- polar orthorhombic (Pca21) ZrO2 with Sr on 3.12% of the cation sites and compensating vacancies on 1.56% of the O sites, (111) film at -3% biaxial strain, one quasi-random Zr31SrO63 cell, single domain, axis 1 the long one and 3 along the polarization as counted from fluorite: GGA-PBEsol (remark: not checked against measurements) piezoelectric stress coefficient e33 -2.90 C/m2, piezoelectric stress coefficient e31 -1.09 C/m2, piezoelectric stress coefficient e32 -2.57 C/m2, piezoelectric stress coefficient e15 -0.12 C/m2, piezoelectric stress coefficient e24 0.78 C/m2
- gas-phase NH2⁺ formation via e⁻ + Si(NH2)2 → Si(NH2) + NH2⁺ + 2e⁻: ωB97M-V//ωB97X-D3(BJ) (remark: not checked against measurements) thermodynamic threshold energy at 0 K 15.45 eV